DFT results

WC predicts that CaCr2S4 (P2/m) (spins up-up-down) has a maximum site-projected spin moment of 2.748 Bohr magnetons and a total energy with respect to the solution started from parallel spins of -1.775 meV per Cr atom. HSE06+D3 gives HfSe3 (P21/m) (+1% uniaxial strain along [100]) an atomic volume of 23.9 Å3/atom. PET-OMat-S (machine-learned potential) predicts that Cu2ZnSiS3Te (Amm2) (Cm order with 42% unlike pairs) has an atomic volume of 20.3 Å3/atom. PBEsol+SOC gives EuAgTeF (No. 129) (+3% uniaxial strain along [110]) a magnetic moment per atom of 1.74 μB per atom. MACE-MPA-0 (machine-learned potential) gives Sc2PdGa2 (No. 38) a formation energy of -0.72 eV per atom. r2SCANh gives In3Ga2As5 (No. 5) a calculated lowest direct band-gap energy E_dir of 0.824 eV. r2SCAN gives Mg3AlB8 (No. 191) an atomic volume of 9.2 Å3/atom. MACE-MPA-0 (machine-learned potential) predicts that Ca3RhO6 (No. 225) has a lowest zone-center optical phonon frequency (negative if imaginary) of -226.2 cm-1.